Computed values

## AlGa2SbAs2 in P3m1
WC results
formation energy: -0.24 eV/atom

## SiSSe in P3m1
MACE-MPA-0+D3(BJ) (machine-learned potential) results
C44: 5.60 GPa

## FeCdO2 in P4/mmm
rev-vdW-DF2 results
remark: without LO-TO splitting
top zone-centre optical mode: 561 cm^-1

## Sn3TiS8, 2D form
PBE results
ionisation energy: 6.42 eV